Within r²SCAN, La₂O (P4/mmm) is found to have a mean Bader atomic volume of lanthanum of 28.1 Å^3 and a mean Bader atomic volume of oxygen of 13.0 Å^3. Within r²SCAN, TlSc₅S₈ (C2/m) is found to have an energy separation between the two highest valence bands of 0.00 eV. Ti₄FeCo (P4/mmm) was studied in r²SCAN, where its mean Bader atomic volume of titanium equals 12.6 Å^3, its mean Bader atomic volume of iron equals 17.8 Å^3 and its mean Bader atomic volume of cobalt equals 18.0 Å^3. Within r2SCAN+rVV10, AsTe₃ (Cmmm) is found to have a formation enthalpy of 0.11 eV atom⁻¹. Within r²SCAN, Sr₃Pd₄As₄ (Pmmm) is found to have a ⟨q_Bader⟩(Sr) of 1.43 e, a ⟨q_Bader⟩(Pd) of -0.46 e and a ⟨q_Bader⟩(As) of -0.62 e. RhPtIn2 (P4/mmm) was studied in r²SCAN, where its ε_2 at 0.5 eV excluding the intraband (Drude) term equals 49, its ε_2 at 0.75 eV excluding the intraband (Drude) term equals 34, its ε_2 at 1 eV excluding the intraband (Drude) term equals 18, its ε_2 at 1.25 eV excluding the intraband (Drude) term equals 11, its ε_2 at 1.5 eV excluding the intraband (Drude) term equals 10 and its ε_2 at 2 eV excluding the intraband (Drude) term equals 10. YNi₂Tl (Pmma) was studied in r²SCAN, where its N(E_F) including spin-orbit coupling equals 0.69 per eV per atom. Within r²SCAN, YSc₄Mg₁₅ (P4/mmm) is found to have a V_zz at the Y nucleus of 1.12 ×10²¹ V/m² and an asymmetry parameter η of the Y EFG tensor of 0.00.